DFT results

SrCoPdO<sub>6</sub> (strontium cobalt palladium oxide) in P-31m, +2% uniaxial deformation along [0001] by GGA-PBEsol => largest atomic spin magnetic moment 1.130 μB
Cs<sub>2</sub>TeAt<sub>6</sub> in I4/m, keeping the Rb<sub>2</sub>TeAt<sub>6</sub> lattice by HSE => electron effective mass m* 0.25 mₑ
Ga<sub>4</sub>Cu<sub>2</sub>AsPSe<sub>4</sub> in C222 by r²SCAN => theoretical density 5.273 g/cc, mean NN distance 2.388 Å, lattice parameter a 5.558 Å, lattice constant b 16.87 Å, c 5.560 Å, ⟨d⟩ from the Ga site to its 4 NNs 2.426 Å
Rb<sub>3</sub>SbF<sub>6</sub> in R3, under biaxial strain of +1% in the (0001) plane by r²SCAN => theoretical smallest valence-to-conduction band gap at the same k-point 5.038 eV
ZnLi<sub>2</sub>SiTe<sub>4</sub> in P1 by GGA-PBEsol (remark: doubtful) => electron effective mass m* 0.51 mₑ
intermetallic Ni<sub>2</sub>Cu<sub>3</sub> in Immm, +2% biaxial strain in (100), no Poisson relaxation by GGA-PBEsol => density of states N(E) averaged over approximately E<sub>F</sub> ± 0.2 eV 1.013 states/eV per atom, largest atomic spin magnetic moment 0.155 μB, elastic strain energy 11.51 meV per atom, ⟨σ<sub>∥</sub>⟩ (tension positive) 7.971 GPa
Ba4TiRuO8 in Cmmm by rSCAN => largest atomic spin magnetic moment 1.425 μB
Nb<sub>5</sub>TaC<sub>3</sub>Te<sub>6</sub> in Cm by rVV10 => atomic volume 21 A^3/atom
BaZn<sub>2</sub>As<sub>2</sub> (barium zinc arsenide) in P-3m1, under biaxial strain of +1% in the (0001) plane by GGA-PBEsol => median optical transition energy E<sub>med</sub> 2.781 eV, elastic strain energy 1.447 meV per atom, ⟨σ<sub>∥</sub>⟩ (tension positive) 1.118 GPa
BeMg<sub>3</sub>N<sub>2</sub>O in P4/mmm by HSE => lowest Γ-point phonon frequency excluding acoustic modes (imaginary reported as negative) 183.4 1/cm
AlB2-type TaB<sub>2</sub> in P6/mmm, +1.2% uniaxial deformation along [11-20] by PET-MAD-S 1.6 (machine-learned potential) (remark: without LO-TO splitting) => highest Γ-point phonon frequency 832 1/cm
ordered SnSe<sub>0.5</sub>Te<sub>0.5</sub> in Pmn2<sub>1</sub> by r²SCAN => theoretical E<sub>gap</sub> 0.6 eV
Zr3TiPd12 in P-3m1 by r²SCAN => lattice parameter a 5.612 Å, c 9.206 Å, theoretical density 10.57 g/cc, mean NN distance 2.793 Å
GaIn<sub>4</sub>BN<sub>6</sub> in P3 by GGA-PBEsol => atomic volume 13 A^3/atom
Nb2Mn3Pd in P63/mmc by LDA => density of states N(E) averaged over approximately E<sub>F</sub> ± 0.4 eV 1.011 states/eV per atom
NiCu<sub>4</sub>Si<sub>2</sub>S<sub>7</sub> in C2, pressurized to 3 GPa by r²SCAN => density of states N(E) averaged over approximately E<sub>F</sub> ± 0.4 eV 0.312 states/eV per atom, electron spin polarization in an energy window around E<sub>F</sub> -17.97 %, largest atomic spin magnetic moment 1.175 μB